N at the (202̄1)[12̄10] symmetric tilt boundary in hexagonal close-packed Ru (1.39 solute atoms per nm²) was studied in RPBE (remark: the same calculation in r2SCAN missed its lab check), where its segregation energy at the most stable site, relative to the most stable site in bulk Ru (negative = bound) equals -1.16 eV.